## amorphous Ta50N32O18 with one Ta atom replaced by Zn, averaged over sites
PBEsol on r²SCAN geometries results
remark: not checked against measurements; a learned potential made the glass
substitution energy relative to bulk Zn and bulk Ta: 1.19 eV